DFT results

According to r²SCAN, a neutral Nb-site vacancy (6-fold site) in NbCo in P6_3/mmc, No. 194 (36-atom simulation cell) has an average outward relaxation of the first-neighbor shell around the defect of -0.186 angstrom and a max. displacement of host atoms of 0.192 angstrom.
At the GGA-PBEsol level, Ba6Au3SbAs2 in Immm shows a G_H of 22.01 GPa, an aggregate Young's modulus Y (VRH) of 55.68 GPa, a highest Γ-point phonon frequency of the simulation cell of 118.2 cm^-1, a mixing energy relative to Ba2AuSb and Ba2AuAs in the Fm-3m structure of -0.655 meV per atom, a ν_VRH of 0.265 and an isotropic aggregate V_P of 3.026 km s⁻¹.
According to r²SCAN, AgCu2Al in Pmmn, No. 59 has a heat of formation of -0.08 eV atom⁻¹.
At the r2SCAN+SOC level, Ga2Al3As3Sb2 in Imm2, No. 44 shows an electron effective mass of 0.13 m_0.
At the HSE level, the (110) surface of Co2PtCu2 in Immm (6.3 Å film) (remark: doubtful: it includes the strain energy of another functional's geometry) shows a surface energy of 1.30 J m-2.
At the WC level, RuCo5Cu2 in P-6m2 shows a density of electronic states g(E) within roughly 0.4 eV on either side of the Fermi level of 1.004 states/eV per atom, a spin polarization P close to the Fermi level of -35.43 % and a max. atomic spin moment m_s of 1.589 μB.
At the BEEF-vdW level, a neutral Ti-on-Pt antisite defect (site 3 of 3) in Ti4CoPt3Si4 in Pm, No. 6 (24-atom simulation cell) shows a density of electronic states g(E) within roughly 0.4 eV on either side of the Fermi level of 0.661 states/eV per atom.
According to GGA-PBEsol, SnPbSi8Ge8C2 in P1, No. 1 has an average distance between each Pb atom and its closest neighbour of 2.343 angstrom.